## ScAgZn (No. 194)
r²SCAN results
ħω_p (intraband, unscreened): 4.50 eV
smallest eigenvalue of the unscreened plasma frequency tensor: 4.02 eV
lowest plasmon energy: 11.85 eV
LSPR quality factor −ε′/ε″ (λ = 633 nm): 0.48
solar energy absorption of an opaque layer: 37 %
daylight transmission at 10 nm thickness: 34 %

## AgZnGa (C2/m)
r²SCAN results
spectral reflectance R(λ) at 450 nm: 71 %
spectral reflectance R(λ) at 550 nm: 74 %
spectral reflectance R(λ) at 633 nm: 75 %
spectral reflectance R(λ) at 650 nm: 75 %

## (O2)PbF5 (No. 2)
r2SCAN+rVV10 results
VB effective density of states at room temperature: 9.2e+20 cm^-3
energy separation to the next valence band of the same spin: 0.36 eV
energy separation between the spin-up and spin-down valence-band maxima: 0.47 eV

## MgSn2O2(PO4)2 (Fdd2)
r²SCAN results
energy separation between the two highest valence bands: 0.00 eV

## BaAg2SiSeS3 (No. 8)
r²SCAN results
energy separation between the two highest valence bands: 1.23 eV

## YCu2Al9 (No. 141)
r²SCAN results
principal component of the electric field gradient at the yttrium site: -1.27 ×10²¹ V/m²
Y quadrupolar asymmetry parameter ηQ: 0.00
principal component of the electric field gradient at the copper site: -1.01 ×10²¹ V/m²
Cu quadrupolar asymmetry parameter ηQ: 0.34
magnitude of the Cu quadrupole coupling constant: 5.39 MHz
highest ν_NQR(Cu): 2.75 MHz

## K3Ba2CeO6 (No. 12)
HSE results
computed band gap Eg: 0.4 eV

## ScFeZn11 (No. 12)
r²SCAN results
K0: 99 GPa

## RbMgCl3·6H2O (C2/c)
r²SCAN results
conduction-band effective mass: 0.48 m_0

## NiScS2 (No. 156)
r²SCAN results
imaginary part of the interband dielectric function at 0.5 eV: 21
imaginary part of the interband dielectric function at 0.75 eV: 7.3
imaginary part of the interband dielectric function at 1 eV: 3.0
imaginary part of the interband dielectric function at 1.25 eV: 0.64
imaginary part of the interband dielectric function at 1.5 eV: 2.2
imaginary part of the interband dielectric function at 2 eV: 11

## Mn3N4 (Pnma)
r²SCAN results
largest magnetic moment from the spin density integrated over an atomic sphere: 2.59 μB
mean spin splitting ⟨ΔEs⟩ of the filled bands (topmost 1 eV): 0.019 eV
average spin splitting within 1 eV above the conduction band minimum: 0.044 eV
largest transport spin polarization: 19 %
energy of the lowest competing magnetic order relative to the lowest altermagnetic order: 8.6 meV per magnetic atom

## RbAcSeS (No. 160)
HSE results
computed minimum direct band gap: 3.77 eV
computed Eg^SOC: 3.48 eV
computed min. direct gap (incl. SOC): 3.65 eV